According to HSE03, the (10-10) surface plane of Sc8 Te1 (space group P-62m) (film 14.5 angstroms in thickness) (remark: doubtful: it includes the strain energy of another functional's geometry) has a surface formation energy of 1.39 J/m2.
At the DFT (PBEsol) level, the (010) surface plane of Br1 Cl2 Li1 Mg1 (space group P2_1/m) (film 7.5 angstroms in thickness) shows a surface formation energy of 0.27 J/m2.
At the rSCAN level, the (100) surface plane of S3 Sr1 (space group Aea2) (film 13.5 angstroms in thickness) (remark: doubtful: it includes the strain energy of another functional's geometry) shows a surface formation energy of 0.33 J/m2.
At the r2SCAN+rVV10 level, the (101) surface plane of D1a WNi4 (film 9.0 angstroms in thickness) shows a surface formation energy of 3.49 J/m2.
At the r2SCAN+D3(BJ) level, the (10-11) surface plane of Ca3 Sn1 (space group P6_3/m) (film 12.4 angstroms in thickness) shows a surface formation energy of 0.97 J/m2.
At the PBEsol+D3(BJ) level, the (010) surface plane of Cd1 Rb1 Se2 Tl1 (space group C2/m) (film 8.8 angstroms in thickness) (remark: doubtful: it includes the strain energy of another functional's geometry) shows a surface formation energy of 0.52 J/m2.
According to r2SCAN+SOC, the (100) surface plane of Ga1 Rh1 Sr1 (space group P4/nmm) (film 4.4 angstroms in thickness) (remark: doubtful: it includes the strain energy of another functional's geometry) has a surface formation energy of 0.98 J/m2.
At the hybrid DFT (HSE06) level, the (11-20) surface plane of Co1 Ge2 Pd1 Si2 (space group R3m) (film 4.0 angstroms in thickness) (remark: doubtful: it includes the strain energy of another functional's geometry) shows a surface formation energy of 1.13 J/m2.
According to r2SCAN+SOC, the (010) surface plane of Au1 Ca2 Pd1 (space group P2_1/m) (film 4.5 angstroms in thickness) (remark: doubtful: it includes the strain energy of another functional's geometry) has a surface formation energy of 0.89 J/m2.
According to DFT (PBEsol), the (110) surface plane of Mn1 Nb4 Ta3 (space group P4/mmm) (film 11.3 angstroms in thickness) has a surface formation energy of 2.49 J/m2.
According to DFT (PBEsol), the (101) surface of Ir5ZnAl4 (space group P4/mmm) (11.7 Å film) has a surface formation energy of 3.04 J/m2.
According to MS1, the (001) surface of CrIr4 (space group I4/m) (9.4 Å film) (remark: doubtful: it includes the strain energy of another functional's geometry) has a surface formation energy of 3.01 J/m2.
At the DFT (PBEsol) level, the (001) surface plane of Co5 Fe1 Ga6 (space group Immm) (film 12.0 angstroms in thickness) shows a surface formation energy of 1.89 J/m2.
At the hybrid DFT (HSE06) level, the (100) surface of Ga5N2P3 (space group Imm2) (7.1 Å film) shows a surface formation energy of 0.71 J/m2.
According to hybrid DFT (HSE06), the (10-10) surface plane of Ag2 Cr2 Se6 Ti1 (space group P-31m) (film 10.8 angstroms in thickness) (remark: doubtful: it includes the strain energy of another functional's geometry) has a surface formation energy of 0.55 J/m2.
At the PET-OMat-S (machine-learned potential) level, the (10-10) surface plane of Fe1 Pt2 (space group P-62m) (film 19.1 angstroms in thickness) shows a surface formation energy of 1.75 J/m2.